First-principles data

Compound	Space group	Case	Theory	Result
ScAl3N4	Cm	+2% biaxial strain in the (100) plane	r2SCAN	hole effective mass (harmonic mean over directions) 2.259 mₑ; E_strain 8.966 meV per atom; ⟨σ_∥⟩ (tension positive) 6.256 GPa
SnWO5	Pm	-	PBE	hole effective mass (harmonic mean over directions) 2.117 mₑ
GeP	-	ultrathin sheet, in-plane strain: +1%, biaxial	LDA	hole effective mass (harmonic mean over directions) 2.214 mₑ
W4S3Se5	No. 8	-	PBE+D3(BJ)	hole effective mass (harmonic mean over directions) 0.752 mₑ